Calculations on neutral v$_{Zn}$ (site 5 of 8) in ordered ZnS$_{0.375}$Te$_{0.625}$ (space group Pm, No. 6) (32-site supercell, all Δμ = 0 relative to the elemental phases) with r2SCAN yield a defect formation energy of 2.36 eV.
Calculations on neutral v$_{Pt}$ in W$_2$RuPt (space group I4/mmm, No. 139) (32-site supercell, all Δμ = 0 relative to the elemental phases) with PBEsol yield a defect formation energy of 4.52 eV.
With PBEsol, we obtain for a neutral N interstitial in GaAlNP (space group Pmn21) (32-atom cell, from the pure elements) a defect formation energy of 0.66 eV.
Calculations on neutral v$_{Ge}$ in Pd$_6$Ge$_2$S (space group P31m, No. 157) (27-site supercell, all Δμ = 0 relative to the elemental phases) with vdW-DF-cx (remark: doubtful: it includes the strain energy of another functional's geometry) yield a defect formation energy of 2.04 eV.
With LDA, we obtain for a neutral Mg vacancy in D019 Mg3Y (space group P63/mmc) (24-atom cell, Mg-rich) (remark: doubtful: it includes the strain energy of another functional's geometry) a defect formation energy of 1.61 eV.
Calculations on neutral v$_{Y}$ in YTiAu$_6$ (space group Pmm2, No. 25) (32-site supercell, all Δμ = 0 relative to the elemental phases) with MS0 (remark: doubtful: it includes the strain energy of another functional's geometry) yield a defect formation energy of 4.53 eV.
Calculations on neutral Au$_{i}$ in CaPt$_4$Au$_8$ (space group C2/m, No. 12) (26-site supercell, all Δμ = 0 relative to the elemental phases) with r2SCAN yield a defect formation energy of 1.38 eV.
With HSE06, we obtain for neutral In$_{As}$ (next to 4 In) in ordered In$_{0.8}$Al$_{0.2}$As$_{0.8}$Sb$_{0.2}$ (space group I$\bar{4}$m2, No. 119) (30-site supercell, all Δμ = 0 relative to the elemental phases) (remark: doubtful: it includes the strain energy of another functional's geometry) a defect formation energy of 2.68 eV.